LaNi2GeSb (P4/nmm); r2SCAN; density of states within about 0.2 eV of the Fermi level 0.468 states/eV per atom
molybdenum diphosphide (No. 36), (001) in-plane biaxial strain of +1.6%, no out-of-plane cell relaxation; r2SCAN; mean distance to the nearest neighbour 2.286 Å; shortest distance from Mo to its first shell of neighbours 2.510 Å; longest distance from Mo to its first shell of neighbours 2.554 Å